DFT results

Formula & Symmetry & Case & Theory & Remark & Result \\
\hline
non-crystalline In–Ga–Zn oxide with [In]:[Ga]:[Zn] = 5:1:3 & - & O atom (bonded to 2 In, 1 Ga and 1 Zn; 3.09 Å from the defect) at an O vacancy (charge 0; the missing O was bonded to 3 In and 1 Ga; nearest metals In at 2.0 Å, In at 2.1 Å, In at 2.3 Å, Ga at 2.6 Å and In at 3.5 Å) & HSE06 on r²SCAN geometries & such values missed their lab check; a learned potential made the glass; it may ionize in a larger cell & ¹⁷O NMR quadrupolar coupling parameter C_Q 2.16 MHz \\
O-covered Mo(110) (0.50 ML, threefold sites, 2×1) & - & surface O atom (bonded to 3 Mo, and to Ta of the adsorbate; 0.3 Å above the adsorbate-free surface's top heavy atom) beside intact adsorbed TaCl5, adsorption density 0.89 nm⁻² & r²SCAN ΔSCF on r²SCAN+rVV10 geometries & its lab check passed, but had no case like this; at best metastable, as a reacted form is lower & binding energy of the O 1s photoemission line (zero at the Fermi level, calibrated using one measured line) 531.34 eV \\
Rh self-diffusion along the coincidence interface of Rh(111) with Al-terminated α-Al2O3(0001) & - & surface cell ratio 3:1, misorientation 30°, ε1 = -2.2% and ε2 = -2.2% in Al$_2$O$_3$ & RPBE & the same calculation in r2SCAN missed its lab check; an idealized interface; the cell's two interfaces act on each other across the thin layer & Rh monovacancy formation energy 0.90 eV; Rh self-interstitial formation energy 2.76 eV \\
a Ge dangling bond (backed by three Ge) near the interface of Al2O3 on Ge(001) & - & 0.3 Å into the Ge from interface 1, the upper (001) face of Ge against Al2O3 & TASK & one site in one model; includes a wider rearrangement of the stack; the same calculation in HSE06 failed its lab check on Si and SiC & E$_t$ − E$_v$ (+1/-1), Ge 0.69 eV \\
alpha-Al$_2$O$_3$ & R$\bar{3}$c & interstitial palladium (Pd$_\text{i}$), atoms exchanged with reservoirs of the pure elements & hybrid DFT (HSE06) & a lower state may be missing; a hybrid suits this metal reservoir poorly; not checked against measurements & defect formation energy E^f for a mid-gap Fermi level 9.04 eV; energetically most favorable charge state, Fermi level halfway between VBM and CBM 1 e; formation energy in the +2 charge state with the Fermi level at the valence band maximum 1.54 eV; formation energy in the +1 charge state with the Fermi level at the valence band maximum 4.99 eV; formation energy in the 0 charge state with the Fermi level at the valence band maximum 9.17 eV; formation energy in the -2 charge state with the Fermi level at the valence band maximum 23.04 eV \\
N_O+F near the a-SiO$_2$/a-InGaZnO$_4$ interface (model 2) & - & at a depth of 3.5 Å in amorphous InGaZnO$_4$ from interface 1 & HISS & one site in one model; includes a wider rearrangement of the stack; an unsure charge correction; not checked against measurements & passivation reaction energy referenced to F$_2$ molecules, with the Fermi level at mid-gap of amorphous InGaZnO$_4$ (negative = exothermic) -6.10 eV; ΔE of the reaction defect + HF → passivated defect + 1/2 H$_2$ at E$_F$ = midgap of amorphous InGaZnO$_4$ (ΔE < 0 exothermic) -3.06 eV \\
methylated amorphous SiO$_2$ as a model for SiOCH, with 2.8 Si–CH$_3$ nm⁻² and 1.4 OH nm⁻² & - & reaction O-H* + SiH2(NEt2)2 → O-SiH2(NEt2)* + HNEt2 (SiH2(NEt2)2 = bis(diethylamino)silane), 1.45 nm² surface unit cell & rev-vdW-DF2//r²SCAN+rVV10 & not checked against measurements; one patch of a glass that a learned potential made; the slab may have a lower form & reaction energy from the separated reactants to the adsorbed products -1.10 eV; overall energy change of reaction from isolated reactants to isolated products -0.87 eV; reaction energy for desorption of the gaseous product 0.23 eV \\
gas-phase dissociative electron attachment e⁻ + Ir(MeCp)(chd) → Ir(MeCp)⁻ + chd & - & chd: 1,3-cyclohexadiene & PBE0-D3(BJ)//ωB97X-D3(BJ) & not checked against measurements & thermochemical threshold E$_{th}$(0 K) 3.87 eV \\
gas-phase dissociative electron attachment e⁻ + Cu(acac)(C2H4) → Cu(acac)⁻ + C2H4 & - & acac: acetylacetonato & PBE0-D3(BJ)//ωB97X-D3(BJ) & not checked against measurements & thermochemical threshold E$_{th}$(0 K) 1.25 eV \\
porous organosilicate glass (SiCOH) with two methyl groups to three Si (modelled as Si27C18O45H54) & - & one HCl molecule, at one cell's lowest site, centred 3.08 Å from the nearest atom of the undisturbed glass, closest contact H to O 1.89 Å, at rest & r²SCAN+rVV10 & the glass is a bond-switching model & QTAIM charge of the molecule -0.02 e; intramolecular bond distance 1.301 angstrom; displacement of the most displaced atom of the amorphous host 0.23 angstrom; glass strain energy 0.04 eV \\
H interstitial in amorphous In-Zn-O (In:Zn = 5:1) & - & structure 6, 174 atoms per cell & HSE06 (relaxed in HSE06) & a learned potential made the glass; not checked against measurements; the RPA puts such levels lower in energy & E$_{CBM}$ − ε(+1/-1) for the lowest-energy site at each q (hydride only at q = -1) -1.27 eV; depth of the thermodynamic transition level ε(+1/-1) below the CBM, using the most stable site for each charge -1.15 eV \\
zincblende InP & - & carbon atom occupying a phosphorus lattice site (CP), q = -1, defect density 1×10²⁰ cm⁻³, without phonon-carrier scattering & r²SCAN + T-matrix and Boltzmann transport & this method missed its lab check on dopants that give free carriers; the defect's scattering is probably a little low & lattice thermal conductivity at room temperature with defect scattering from force-constant changes only 40.8 W/(m K) \\
single N-for-O substitution in an amorphous oxide with cation composition In:Ga:Zn = 1:4:1 & - & on a host O site, original nearest neighbours Ga (1.81 Å), Ga (1.91 Å) and In (2.12 Å) & DFT (r2SCAN) & a learned potential made the glass; not checked against measurements, and a related check on crystals missed; one site in one model & (+1/-1) charge transition level above the VBM 0.71 eV \\
amorphous Si$_3$N$_4$, surface groups: 4.3 NH$_2$/nm² + 4.3 NH/nm² & - & reaction NH2* + CF3COOH → O2CCF3* + NH3, lateral cell area 1.16 nm², under 10 Pa of gas & transition-state theory on HSE06-D3(BJ)//r²SCAN+rVV10 & not checked against measurements; its edge-sharing tetrahedra may be unusually reactive; one patch of a glass that a learned potential made; the slab has a lower form & activation energy from the local Arrhenius slope for gaseous product desorption at 250 °C 0.40 eV; common logarithm of k$_{des}$ in s⁻¹ for the volatile product at 250 °C 11.2 \\
tetragonal TiAl & P4/mmm & slip by 1/2[1$\bar{1}$0] on the (111) plane & PBEsol on r²SCAN geometries & not checked against measurements & γ$_{usf}$ with in-plane atomic positions held fixed and relaxation along the plane normal 921 mJ/m² \\
orthorhombic (Pca2_1) Hf$_{0.5}$Zr$_{0.5}$O$_2$(001) ferroelectric capacitor with Mo(110) electrodes at zero bias & - & single-domain ordered alloy film of 8 cation planes, atomically sharp contacts to bcc molybdenum strained to match it, P with respect to cubic fluorite, 1/6 additional oxygen per outermost cation at the upper contact, polarized toward the lower contact & r²SCAN+rVV10 & not checked against measurements & E$_z$ in the film (+z along the out-of-plane polarization) 0.4 MV/cm \\
Mg segregant at the coincidence interface between Cu(111) and β-Si$_3$N$_4$(0001) & - & substitution at the most open Cu site, coverage one solute per 0.50 nm², 9 and 1 surface cells matched, relative rotation 0°, Si$_3$N$_4$ strained -0.3% and -0.3% & DFT (r2SCAN) & not checked against measurements; an idealized interface, with no sites tried inside the Si3N4 & segregation energy relative to a substitutional site in bulk Cu (negative = favorable segregation) -0.39 eV \\
4H-SiC & - & phosphorus–carbon defect pair (P$_\text{C}$–C$_\text{i}$), 4H, q = -1, C site (4 × Si at 1.88–1.90 Å) & DFT (r2SCAN) & such values missed their lab check; the frozen core may make Si's shifts 10 to 20% too large & Si 2p binding energy shift relative to defect-free bulk in the initial-state approximation (single atom 3.7 Å from the defect centre) -0.72 eV; Si 2p binding energy shift relative to defect-free bulk in the initial-state approximation (single atom 4.3 Å from the defect centre) -0.27 eV \\
initially bare Al(111), after adsorbing 4.8 Cl per nm² & - & removal of one surface atom as AlCl3(g), 0.83 nm² cell & r²SCAN+rVV10 & not checked against measurements; a rebuilt layer, which a real surface needn't reach; an upper bound & removal energy of the most easily removed site found, with surface species providing any ligands 1.23 eV \\
thermal ALD of ruthenium on Ru(0001) with ruthenocene as the precursor and O$_2$ as the co-reactant & - & doses: 10 Pa for 2 s then 100 Pa for 10 s, with 5 s purges & a mean-field microkinetic model on r²SCAN+rVV10//rev-vdW-DF2 (worse than guessing on published processes) & this model missed its lab check; the model has no sink for the precursor's carbon, so any that stays limits growth; self-limited growth & net growth per cycle (GPC) of Ru at 400 °C 2.0 atoms/nm² \\
reaction Ru(CH3C(O)CC(CH3)O)(acac)2* → Ru(acac)2* + CH3C(O)CC(CH3)O* on Ru/Si-terminated CsCl-type RuSi(110) & - & acac: acetylacetonate & rev-vdW-DF2 & this method missed its lab check & E$_{TS}$ − E$_{IS}$, with the adsorbed reactant as initial state 0.47 eV \\
InGaZnO$_4$ (amorphous) & - & Ga atom (neighbours O at 1.81, 1.81 and 1.84 Å; nearest metal Ga at 2.99 Å; 1.78 Å from the defect) at an O vacancy (charge +1; the missing O was bonded to 2 Ga and 1 Zn; nearest metals Ga at 1.7 Å, Ga at 1.8 Å, Zn at 2.0 Å, In at 3.7 Å and Zn at 3.8 Å) & HSE06 on r²SCAN geometries & not checked against measurements; a learned potential made the glass; this method's Ga and In couplings were 30 to 70% too small in two measured radicals; the isotropic part lacks core polarization; this form is never the stable one in HSE06 & isotropic component of the ⁶⁹Ga hyperfine coupling tensor 743 MHz; smallest-magnitude principal component of the ⁶⁹Ga HFC tensor 703 MHz; intermediate-magnitude principal value of the ⁶⁹Ga hyperfine tensor 705 MHz; largest-magnitude principal value of the ⁶⁹Ga hyperfine tensor 822 MHz \\
titanium-doped tetragonal-phase HfO$_2$ (P42/nmc), doping level 12.5% of cation sites & - & σ = 0, single SQS configuration, Hf$_{28}$Ti$_4$O$_{64}$ & r²SCAN+rVV10 & this method missed its lab check; the tetragonal cell is distorted, and is tetragonal only on average & relative energy (polar Pca2_1 phase = 0) 40.6 meV per formula unit \\
diamond cubic Si & - & interstitial beryllium (Be$_\text{i}$), charge +2, Td symmetry, atom: the defect's Be, with 10 Si as neighbours & DFT (r2SCAN) & - & largest wavenumber from the one-atom partial Hessian (rest of the lattice frozen) 236 cm^-1; middle principal Einstein frequency of the atom with the rest of the lattice held fixed 234 cm^-1; single-atom vibrational frequency in the softest direction with all other atoms frozen 233 cm^-1; Einstein frequency along the stiffest axis (all other atoms fixed, 64-site supercell, single k-point) 238 cm^-1 \\